When Ba<sub>2</sub>CdAsBi (Cmc2<sub>1</sub>) is calculated with PBEsol, the atomic volume is 34.7 Å³/atom.
We ran r2SCAN on Sn replacing Ga in a sheet of In<sub>3</sub>GaSe<sub>3</sub>S (1 of 4 replaced) and found that its lattice constant a is 3.982 Å, its lattice parameter b is 6.841 Å, its thickness excluding van der Waals radii is 5.420 Å, its average of the 4 shortest interatomic distances from the doping site is 2.760 Å and its relative variation of the area per atom is 1.953 %.
We ran r²SCAN+SOC on S replacing P in BaIrP (P2<sub>1</sub>3) (1 of 8 replaced) and found that its N(E) within ~0.4 eV of E<sub>F</sub> is 0.261 states/eV per atom.
When AuCuZn<sub>2</sub> (Pmmn) is calculated with r²SCAN+rVV10, the N(E) within ~0.4 eV of E<sub>F</sub> is 0.252 states/eV per atom.
We ran LDA on a (0001) slab of CdO (cadmium(II) oxide) (P6<sub>3</sub>/mmc) (d<sub>slab</sub> = 9.5 Å) and found that its electron affinity (EA) is 5.39 eV.
When a neutral Ti vacancy (12-fold site) in Ti5Co (P63/mmc) (36-atom cell) is calculated with PBEsol (remark: doubtful: the average over energy may be far from the value at the Fermi level itself, and can even change the other way), the N(E) within ~0.4 eV of E<sub>F</sub> is 1.240 states/eV per atom.
When Al replacing Ga in MgPt<sub>5</sub>Ga (P4/mmm) (1 of 4 replaced) is calculated with optB88-vdW, the N(E) within ~0.4 eV of E<sub>F</sub> is 0.746 states/eV per atom.
We ran HISS+SOC on SrAgBi(110) (F-43m) (d<sub>slab</sub> = 12.5 Å) and found that its ionization potential is 3.70 eV.
When CdPbAsSb (Cc) is calculated with r2SCAN, the volumetric mass density is 6.461 g/cm3, the average distance from each atom to its closest neighbor is 2.720 Å, the lattice constant a is 9.101 Å, the lattice parameter b is 9.103 Å, the length of lattice vector c is 7.823 Å and the β (conventional cell) is 125.0 deg.
When BeZnGe<sub>2</sub>N<sub>4</sub> (Ama2) is calculated with PBEsol (remark: doubtful: two programs disagree under PBEsol), the formation energy per atom is -0.46 eV per atom.
When Fe<sub>2</sub>Ir<sub>5</sub>Ni<sub>2</sub>(110) (C2/m) (d<sub>slab</sub> = 10.6 Å) is calculated with HSE06 (remark: not the ground state; doubtful: it includes the strain energy of another functional's geometry), the E<sub>surf</sub> is 2.64 J/m².
When Au<sub>2</sub>Ag<sub>8</sub>In (C2/m) is calculated with HSE06, the N(E) within ~0.4 eV of E<sub>F</sub> is 0.229 states/eV per atom.
When TiVO4 (P21/m) is calculated with SevenNet-l3i5 (machine-learned potential), the atomic volume is 16.9 Å³/atom.
We ran LDA on SrPdNiSb<sub>2</sub>(100) (P4/nmm) (d<sub>slab</sub> = 9.0 Å) and found that its work function φ is 3.84 eV.
We ran r²SCAN+rVV10 on Ru<sub>5</sub>Rh<sub>2</sub>Al<sub>7</sub> (P2/m) and found that its N(E) within ~0.4 eV of E<sub>F</sub> is 0.566 states/eV per atom.
We ran PBEsol on FeIrO<sub>4</sub> (I4<sub>1</sub>md) and found that its N(E) within ~0.4 eV of E<sub>F</sub> is 0.529 states/eV per atom and its largest atomic spin magnetic moment is 1.064 μ_B.
When Hf3Zr2V3N8 (R3m) is calculated with PET-OMat-S (machine-learned potential), the formation energy per atom is -1.49 eV per atom.
When a neutral Nb antisite on the Ge site in Nb<sub>6</sub>PtGe (Pm-3) (32-atom supercell) is calculated with r2SCAN, the N(E) within ~0.4 eV of E<sub>F</sub> is 1.027 states/eV per atom.
We ran r2SCAN on NbMo<sub>6</sub> (R-3) and found that its N(E) within ~0.2 eV of E<sub>F</sub> is 0.498 states/eV per atom.
We ran r2SCAN on Pd replacing Co (next to 8 Co and 4 Fe) in FeCo<sub>2</sub>Ni<sub>2</sub> (I4mm) (1 of 18 replaced) and found that its N(E) within ~0.4 eV of E<sub>F</sub> is 0.849 states/eV per atom, its electron spin polarization in an energy window around E<sub>F</sub> is -66.49 %, its total spin moment m<sub>s</sub> of the cell is 68.52 μ_B and its largest atomic spin magnetic moment is 2.961 μ_B.
When Pd2CoCuO4 (P2/m) is calculated with SOGGA11, the magnetization M is 0.14 μB/atom.
We ran MACE-MPA-0 (machine-learned potential) on ZrSc<sub>7</sub>Si (Fmm2) and found that its speed of sound (shear waves, polycrystal) is 3.046 km/s and its Debye temperature (elastic) is 359.1 K.
We ran PBE0@PBE on an atomically thin sheet of Ag<sub>2</sub>BrI (P6<sub>3</sub>mc) (3L) (remark: doubtful) and found that its ionization potential is 7.22 eV.
When HfZrH4S4 (C2/m) is calculated with rev-vdW-DF2, the K<sub>0</sub> is 17 GPa.